According to r2SCAN, an O atom (bonded to 1 In and 2 Zn at 1.90 to 2.08 Å) in amorphous InGaZnO4 of low density (4.75 g/cm³) (defect-free, quenched sample 3) (remark: such values missed their lab check; a learned potential made the glass) has a C_Q (e²qQ/h) of ¹⁷O of 3.98 MHz and a quadrupolar asymmetry of 0.08.